Simulation summary

With r2SCAN+SOC, we obtain for AgAuF6 (P312) a volume per atom of 15 Å³/atom.
With r2SCAN, we obtain for NbLiSO6 (R3) a lattice thermal conductivity at room temperature, averaged over x, y and z of 6.468 W/m-K, a lattice thermal conductivity perpendicular to the c axis at room temperature of 6.505 W/m-K, a lattice thermal conductivity κ_L along c at room temperature of 6.394 W/m-K and an isotropic average of the lattice thermal conductivity tensor at room temperature in the absence of isotopic disorder of 6.476 W/m-K.